Formula; Space group; Functional; K0 [GPa]
CdGa₃₂Al₃N₃₆; P3m1, No. 156; DFT (r2SCAN); 194